First-principles data

With hybrid DFT (HSE06), we obtain for the (010) surface of α-iron tetraphosphide (2 P termination above Fe, 2 P, 2 P, Fe, 2 P, 2 P and Fe, from the bulk band edges) an ionisation energy of 5.7 eV.
With DFT (r2SCAN), we obtain for the (111) surface of caesium [Fm3̄m, cubic] (Cs termination above Cs) an isotropic surface stress f (tensile positive) of 0.0 N/m.
Calculations on a Cu-on-vanadium antisite defect (Cu_V) in sulvanite-type copper vanadium telluride (at the chemical potential limit most favorable to the defect) with r²SCAN+rVV10 with HSE06 band edges (remark: further charges may be stable) yield a formation energy with the Fermi level at midgap of 0.90 eV.
With r²SCAN+rVV10, we obtain for the (001) surface of CaLaBi6 [P4/mmm] (ending in half a plane of CaBi over 2 Bi) an isotropic surface stress f (tensile positive) of 0.3 N/m.
With DFT (r2SCAN), we obtain for a randomly substituted solid solution of NbP₀.₅As₀.₅ [I4₁md, tetragonal] a mean atomic volume of 17 Å3/atom.
Calculations on the (001) surface of CuHf₂Ge₄ [Cmcm, orthorhombic] (CuHf2Ge4 termination above CuHf2Ge4) with DFT (r2SCAN) yield a work function of 4.4 eV.
Calculations on the (11-1) surface of Cu2Ga2TeSe3 [C2] (ending in GaSe2 over Cu, from the bulk band edges) with hybrid DFT (HSE06) yield a CBM depth below vacuum of 4.3 eV.
Calculations on the (100) surface of spinel magnesium indate [Fd3̄m, cubic] (half a plane of Mg termination above In₂O₄, from the bulk band edges) with DFT (r2SCAN) yield a CBM depth below vacuum of 3.7 eV.